Ti<sub>6</sub>PtZn (Pm-3) by r2SCAN meta-GGA -> bulk modulus K 138 GPa
ThNi<sub>3</sub>Si<sub>2</sub> (Imma) by r2SCAN meta-GGA -> average surface energy of the equilibrium crystal shape 1.47 J m⁻², percentage of total facet area from the dominant form in the equilibrium morphology 32.2 %, Wulff shape flatness 1.02, crystal elongation from the Wulff construction 1.04, equilibrium crystal shape (ECS) sphericity Ψ 0.94, nanoparticle formation energy (size 5 nm) -0.471 eV atom⁻¹